First-principles data

rev-vdW-DF2//r2SCAN+rVV10 predicts that the reaction Hf(NH2)3* + F* + NH3(g) → Hf(NH2)4* + HF(g) at a top Hf atom (originally bonded to already come out onto the surface, 6.3 Å from its site, and has 6 F) on fluorine-terminated m-HfO₂(1̄11) with a F surface density of 18.3 nm⁻² (1.31 nm² cell of a rebuilt version of the surface) (remark: not checked against measurements; the surface has many rebuilt forms, and lower ones may exist; the surface is metastable, as it has a lower form) has a reaction energy of the ligand uptake step of 0.99 eV. ωB97M-V/SMD//B3LYP-D4 gives the second transition state in the aqueous oxidation of the Si-Si bond of SiF2-Si on an edge of a ten-atom cage cut from silicon and capped with H, as on a (100) face (a cluster model of silicon) by H2O2 (3 further explicit waters, etchant at 1 mol/L, multistep oxidation; at this point: Si-O forms, Si-Si breaks, O-O breaks and H transfer) a Wiberg bond order (WBO) of the silicon–silicon bond to the leaving group of 0.67, a partial charge on the central Si from IAO population analysis of 1.32 e and a leaving Si atom charge (IAO) of -0.05 e. r2SCAN+rVV10 predicts that niobium-doped tetragonal ZrO₂ (P42/nmc), 12.5% of cation sites occupied by Nb, with compensating vacancies on 3.12% of cation sites (fully relaxed Zr₂₇Nb₄O₆₄ supercell, one special quasi-random structure) (remark: this method missed its lab check) has a ΔE vs. Pca2_1 of 15.4 meV per formula unit. PBEsol ΔSCF on r2SCAN geometries predicts that N on C's site next to N on C's site in C [Fd-3m] (charge 0, atom: C with 1 N at 1.45 Å and 3 C at 1.52 to 1.55 Å, 1.4 Å from the defect) (remark: such values missed their lab check) has a C 1s BE shift vs. pristine crystal of 0.71 eV. r2SCAN gives interstitial N in CuAl2 [I4/mcm] (remark: not checked against measurements) a ΔE_f relative to the most stable N site (Cu-rich limit set by E_f = 0 for a native defect) of 0.00 eV, a ΔE_f relative to the most stable N site (Al-rich limit set by E_f = 0 for a native defect) of 0.00 eV and an E_f − E_f,min for N sites at mid-range chemical potentials of 0.00 eV. optB88-vdW//rev-vdW-DF2 gives the reaction cyclo[CH2CH2CHCHCH]* → CpH* + H* on Si-terminated HfSi(210) (axes b < c < a) (remark: not checked against measurements) a reaction energy with each species adsorbed separately of 0.05 eV. LDA on r2SCAN geometries gives the extrinsic SF on (0001) in B1 N1 [P6₃mc, No. 186] (remark: not checked against measurements) a planar fault energy of -330 mJ/m². transition-state theory on r2SCAN+rVV10 predicts that the reaction Si-O + HF → Si-F + H-O of one molecule with one Si-O bond in a-Hf₂Si₂O₅N₂ (at one 1.64 Å bond picked for a low transition state and for a low product, with the attacked Si bonded to 3 O and 1 N, and the leaving O to 1 Si and 2 Hf at angles of 90° and 138° to the bond) (remark: not checked against measurements; a learned potential made the glass; other bonds change too; rough, as the saddle's unstable mode wasn't resolved; the attacked bond doesn't fully break; no tunnelling or back reaction) has a log10 of the pre-exponential factor in s⁻¹ at 25 °C, including the zero-point contribution of 13.3, a log10 of the pre-exponential factor in s⁻¹ at 400 °C, including the zero-point contribution of 12.9 and a log10 of the pre-exponential factor in s⁻¹ at 900 °C, including the zero-point contribution of 12.7. transition-state theory on HSE06-D3(BJ)//r2SCAN+rVV10 gives the reaction [C4H9O3P]H* + Hf(NMe2)4 → [C4H9O3P]Hf(NMe2)3* + HNMe2 (Hf(NMe2)4 = tetrakis(dimethylamido)hafnium) at a full inhibitor layer of butylphosphonic acid (bound by BuPO3H2 + OH* → PC4H10O3* + H2O; 3.4 per nm²), less one molecule per cell, on amorphous SiO₂ surface with an OH density of 4.1 nm⁻² (cell footprint 1.45 nm², gas pressure set to 10 Pa) (remark: not checked against measurements; a chelated product may be lower; an upper limit; one patch of a glass that a learned potential made; the slab has a lower form; with estimated vibrations) a log10 of the site-normalized net reaction rate in s⁻¹ at 150 °C, with competing channels neglected of 4.1, a log10 of the site-normalized net reaction rate in s⁻¹ at 250 °C, with competing channels neglected of 4.1 and a log10 of the site-normalized net reaction rate in s⁻¹ at 350 °C, with competing channels neglected of 4.0. RPBE ΔSCF on r2SCAN+rVV10 geometries gives an F atom (bonded to W; F-W 1.95 Å; one of 2 alike) of intact adsorbed WF6 on bare TiSi₂ (001) substrate (C54 phase) (adsorbate coverage of 0.64 per nm²) (remark: not checked against measurements; the thin slab distorts; the surface is metastable, as it has a lower form; at best metastable, as a reacted form is lower) a ΔBE(F 1s) vs. F bonded to W in WF₆(g) (adsorbate-free surface work function Φ added) of -6.02 eV. ωB97X-D3(BJ) gives gaseous In(allyl)3⁺ (doublet, cation of: tris(allyl)indium) a Hirshfeld atomic charge of In of 0.69 e, a least positive Hirshfeld charge on one allyl ligand of 0.00 e, a most positive Hirshfeld charge on one allyl ligand of 0.31 e, an integrated spin density on the In atom (Hirshfeld partitioning) of 0.08, a lowest Hirshfeld spin population on one allyl ligand of 0.01 and a highest Hirshfeld spin population on one allyl ligand of 0.9. r2SCAN predicts that the S interstitial in diamond cubic Si [Fd3̄m, No. 227] (at the lowest point of the migration energy curve) (remark: this method missed its lab check) has a relaxation volume in charge state 0 of 18.7 Å³. transition-state theory on r2SCAN+rVV10 predicts that the reaction OH* + BuPO3H2 → O2P(OH)Bu* + H2O (BuPO3H2 = butylphosphonic acid) on hydroxylated monoclinic ZrO₂(1̄11) facet bearing 4.5 bridging OH groups per square nanometer (cell footprint 1.33 nm², gas pressure set to 10 Pa) (remark: not checked against measurements; an upper limit; with estimated vibrations) has an Arrhenius activation energy for product desorption into the gas phase at 250 °C of 1.39 eV, a lg(A/s⁻¹), desorption of the gaseous product, T = 250 °C of 16.4 and a log10 of the desorption rate constant of the gaseous product in s⁻¹ at 250 °C of 2.9. r2SCAN+rVV10 predicts that In-doped wurtzite Ga₀.₇₅Sc₀.₂₅N with In on 8.33% of cation sites (fully relaxed Ga₃₂Sc₁₂In₄N₄₈ supercell, one special quasi-random structure) has a volume per cation site of 24.63 Å³, an axial ratio c/a of 1.590 and a ⟨u⟩ of 0.3835. LAK on r2SCAN geometries gives a Zn atom (bonded to 4 O; 3.09 Å from the defect) at interstitial H (charge -1; as H on metal; nearest metals Ga at 1.7 Å, In at 2.3 Å, Ga at 2.5 Å, Ga at 2.6 Å and Zn at 3.1 Å) in InGaZnO₄ quenched into the amorphous state at 270 K ps⁻¹ (remark: such values missed their lab check; a learned potential made the glass; usually not the lowest form at this charge) a C_Q(⁶⁷Zn) of 29.7 MHz. r2SCAN gives H_i point defect near the interface of a-HfO₂ on a-In₃GaZn₂O₈ (depth of 0.1 Å in amorphous HfO₂ from interface 2, 1 O neighbor(s) in charge state +1, 1 Hf and 1 In neighbor(s) in charge state -1) (remark: one site in one model; shallow levels aren't counted) a q for E_VBM ≤ E_F ≤ E_CBM in a-In₃GaZn₂O₈ of 1 e.